DFT results

MnGa2Al (P-1, #2) was studied in r2SCAN meta-GGA, where its density equals 6.12 g/cm³, its energy above competing phases equals 102 meV/atom, its cohesive energy equals 3.21 eV/atom and its states at Fermi level equals 0.32 per eV per atom.
TaMn6Pd(013) (Amm2, #38) was studied in r2SCAN meta-GGA, where its surface energy equals 1.95 J/m2.
Within r2SCAN meta-GGA, Ti4Cr2Ge5 (Ibam) is found to have a density of 6.57 g/cm³, an energy above competing phases of -9 meV/atom, a cohesive energy of 4.59 eV/atom and a states at Fermi level of 0.59 per eV per atom.
Y2MoO5(O2) (Cc, #9) was studied in r²SCAN+rVV10, where its density equals 5.14 g/cm³, its energy above competing phases equals 112 meV/atom and its cohesive energy equals 6.29 eV/atom.
Within r2SCAN meta-GGA, CrIr2Ag (Pmma, #51) is found to have a largest atomic moment of 2.83 μB, a magnetisation of 0.00 T, a size of the spin polarisation at Fermi level of 0.00 % and a lead of parallel spins over the best other order of -136 meV per magnetic atom.
BaOsO3 (Pm-3m, #221) was studied in r2SCAN meta-GGA, where its volume equals 13.1 Å³/atom.
Rh2O3(II)-type Al2O3 was studied in r2SCAN meta-GGA, where its density equals 4.07 g/cm³, its energy above competing phases equals 101 meV/atom and its cohesive energy equals 6.35 eV/atom. In the lab, Al2O3 (phase not stated) shows a density of 3.9 g/cm³ (alumina) and a cohesive energy of 3076 kJ/mol (298.15 K, enthalpy of atomisation at 298 K).
Within r2SCAN meta-GGA, Ag2AlSn3Ge3 (P63/mmc, #194) is found to have a density of 6.63 g/cm³, an energy above competing phases of 284 meV/atom, a cohesive energy of 3.15 eV/atom and a states at Fermi level of 0.33 per eV per atom.
AlRhTiO5 (P2/c) (no spin) was studied in r²SCAN+U, where its volume equals 9.8 Å³/atom.
Within r2SCAN meta-GGA, YTi4N5 (P3) is found to have a net magnetic moment of 0.00 μB/atom.
Within r²SCAN+U, NaCoTaO4 (Pc, #7) is found to have a density of 6.50 g/cm³ and an energy above competing phases of 37 meV/atom.
Y2TiAl (P4/nmm, #129) was studied in r2SCAN meta-GGA (remark: the magnetic order is undecided), where its net magnetic moment equals 0.53 μB/atom.
Within r2SCAN meta-GGA, Na2OsF7 (Pnna, #52) (remark: the magnetic order is undecided) is found to have a net magnetic moment of 0.00 μB/atom.
Within r2SCAN meta-GGA, Ta3Fe3Co3ZnAl2 (Imm2, #44) is found to have a largest atomic moment of 1.47 μB, a magnetisation of 0.00 T and a size of the spin polarisation at Fermi level of 0.00 %.
CaCr2S4 (Pnma, #62) was studied in r2SCAN meta-GGA, where its net magnetic moment equals 0.00 μB/atom.
CaBeMn3O8 (R-3m, #166) was studied in HSE06 hybrid DFT, where its volume equals 10.2 Å³/atom.
Al(OH)F2 (I41/amd, #141) was studied in HSE06 hybrid DFT, where its theoretical band gap equals 7.54 eV.
Bi3NiO6 (P-1, #2) was studied in r²SCAN+U+rVV10, where its largest atomic moment equals 1.70 μB, its magnetisation equals 0.00 T and its lead of parallel spins over the best other order equals -1 meV per magnetic atom.
Within r²SCAN0, BeF2 (Ia-3d, #230) is found to have a theoretical band gap of 11.43 eV.
CuHgO2 (I41/a, #88) was studied in HSE06 hybrid DFT, where its mean altermagnetic splitting in HSE06 equals 0.084 eV.
Within r2SCAN meta-GGA, Cu2TaO3 (P2/c) is found to have a formation energy of -1.88 eV/atom.
Within r²SCAN+rVV10, HfVFe (Imma, #74) is found to have a volume of 15.1 Å³/atom.
Within r2SCAN meta-GGA, Ge3WN4 (P3m1, #156) is found to have a formation energy of -0.01 eV/atom.
Rh2Pt3Zn3 (Pmmm) was studied in r2SCAN meta-GGA, where its volume equals 14.2 Å³/atom.